First-principles data

orthorhombic NiBaGe2 (space group Cmcm), cell parameters taken from CaNiGe2; r2SCAN; nearest-neighbor distance averaged over all atoms 2.552 angstrom; average distance from the Ba site to its 15 nearest neighbors 3.212 angstrom
orthorhombic Ga2Ti (space group Cmmm), cell parameters taken from TiAl2; PBEsol; nearest-neighbor distance averaged over all atoms 2.666 angstrom; average distance from the Ga site to its 12 nearest neighbors 2.805 angstrom
In4Bi (space group P-3m1), +2.4% shear strain between [0001] and [11-20]; r2SCAN; nearest-neighbor distance averaged over all atoms 3.282 angstrom; distance from bismuth to the closest atom in its first coordination shell 3.378 angstrom; longest Bi bond length in the first coordination shell 3.477 angstrom
tetragonal Au3Ta5 (space group P4/mmm), cell parameters taken from Zr5Au3; PBEsol; nearest-neighbor distance averaged over all atoms 2.956 angstrom; first-shell ⟨d⟩ at the Ta site 3.135 angstrom
tetragonal Ga4Cu2VZr (space group P4mm), under uniaxial strain of +3% in the [100] direction, other dimensions fixed; r2SCAN; nearest-neighbor distance averaged over all atoms 2.613 angstrom; distance from vanadium to the closest atom in its first coordination shell 2.629 angstrom; longest V bond length in the first coordination shell 2.839 angstrom
2H-WSe2, +2.25% shear, axes [11-20] and [1-100]; r2SCAN+rVV10; nearest-neighbor distance averaged over all atoms 2.526 angstrom; distance from selenium to the closest atom in its first coordination shell 2.526 angstrom; longest Se bond length in the first coordination shell 2.543 angstrom
tetragonal ZnCuAgGeTe4 (space group I-4), (001) biaxial strain, ε∥ = +2%, ε⊥ = 0; r2SCAN; nearest-neighbor distance averaged over all atoms 2.640 angstrom; distance from copper to the closest atom in its first coordination shell 2.587 angstrom; longest Cu bond length in the first coordination shell 2.587 angstrom
rhombohedral NiPdF6 (space group R-3), udud magnetic order; PBEsol; nearest-neighbor distance averaged over all atoms 1.933 angstrom
monoclinic Ni2Cu4SiGeO10 (space group Cm), under uniaxial strain of +2.25% in the [001] direction, other dimensions fixed; r2SCAN; nearest-neighbor distance averaged over all atoms 1.803 angstrom; distance from nickel to the closest atom in its first coordination shell 2.024 angstrom; longest Ni bond length in the first coordination shell 2.182 angstrom
monoclinic WSrO4 (space group P2/c), under uniaxial strain of +3% in the [001] direction, other dimensions fixed; PBEsol; nearest-neighbor distance averaged over all atoms 1.953 angstrom; distance from oxygen to the closest atom in its first coordination shell 1.790 angstrom; longest O bond length in the first coordination shell 1.935 angstrom
tetragonal Cu3Rh (space group I4/mmm), +2.4% shear, axes [100] and [001]; r2SCAN; nearest-neighbor distance averaged over all atoms 2.538 angstrom; distance from copper to the closest atom in its first coordination shell 2.535 angstrom; longest Cu bond length in the first coordination shell 2.620 angstrom
monoclinic Ga4TeSe3 (space group Cm), under uniaxial strain of +2.4% in the [010] direction, other dimensions fixed; r2SCAN+D3(BJ); nearest-neighbor distance averaged over all atoms 2.473 angstrom; distance from tellurium to the closest atom in its first coordination shell 2.629 angstrom; longest Te bond length in the first coordination shell 2.647 angstrom
orthorhombic Sn2Al2AgLiSe8 (space group Imm2), under uniaxial strain of +1.5% in the [001] direction, other dimensions fixed; r2SCAN; nearest-neighbor distance averaged over all atoms 2.596 angstrom; distance from silver to the closest atom in its first coordination shell 2.568 angstrom; longest Ag bond length in the first coordination shell 2.627 angstrom
Sn7Se5Te2 (space group R-3m), +3.38% shear strain between [0001] and [1-100]; r2SCAN; nearest-neighbor distance averaged over all atoms 3.022 angstrom; distance from tellurium to the closest atom in its first coordination shell 3.130 angstrom; longest Te bond length in the first coordination shell 3.199 angstrom
Co3GaAl2In (space group C2/m), -4.5% biaxial strain in the (001) plane, other dimensions held; PBEsol; nearest-neighbor distance averaged over all atoms 2.407 angstrom; distance from gallium to the closest atom in its first coordination shell 2.407 angstrom; longest Ga bond length in the first coordination shell 2.410 angstrom
rhombohedral SnInPS6 (space group R3), cell parameters taken from BiSnPS6; r2SCAN; nearest-neighbor distance averaged over all atoms 2.349 angstrom; average distance from the In site to its 6 nearest neighbors 2.714 angstrom
Hg3TeSe2 (space group Cmc21), -3% uniaxial strain along [001], other dimensions held; r2SCAN; nearest-neighbor distance averaged over all atoms 2.687 angstrom; distance from selenium to the closest atom in its first coordination shell 2.663 angstrom; longest Se bond length in the first coordination shell 2.669 angstrom
CH4 (space group I-43m), at 0.5 GPa; HSE06+D3; nearest-neighbor distance averaged over all atoms 1.088 angstrom; distance from carbon to the closest atom in its first coordination shell 1.088 angstrom; longest C bond length in the first coordination shell 1.088 angstrom
trigonal Zr2NbTaSe6Te2 (space group P3m1), cell parameters taken from TaNbPt2Se6Te2; r2SCAN+rVV10; nearest-neighbor distance averaged over all atoms 2.663 angstrom; average distance from the Zr site to its 6 nearest neighbors 2.659 angstrom
tetragonal Hg5SeTe4 (space group I-4m2), +1.8% shear, axes [001] and [110]; r2SCAN; nearest-neighbor distance averaged over all atoms 2.800 angstrom; distance from selenium to the closest atom in its first coordination shell 2.718 angstrom; longest Se bond length in the first coordination shell 2.730 angstrom
wurtzite-stannite Cu2MgSiS4, (001) biaxial strain, ε∥ = +1%, ε⊥ = 0; HSE06; nearest-neighbor distance averaged over all atoms 2.227 angstrom; distance from magnesium to the closest atom in its first coordination shell 2.444 angstrom; longest Mg bond length in the first coordination shell 2.496 angstrom
monoclinic AuAgMo16 (space group C2/m), cell parameters taken from Ta16AgAu; r2SCAN (remark: doubtful: the cells may differ in a second way, such as a distortion that only some of them made, so their differences needn't come from the stated change); nearest-neighbor distance averaged over all atoms 2.687 angstrom
trigonal Sn2Ta2S7Se (space group P3m1), +3% shear, axes [11-20] and [1-100]; r2SCAN+rVV10; nearest-neighbor distance averaged over all atoms 2.514 angstrom; distance from tantalum to the closest atom in its first coordination shell 2.481 angstrom; longest Ta bond length in the first coordination shell 2.619 angstrom
monoclinic Ru7ScZr (space group Cm), cell parameters taken from ZrScFe7; r2SCAN; nearest-neighbor distance averaged over all atoms 2.513 angstrom; first-shell ⟨d⟩ at the Ru site 2.646 angstrom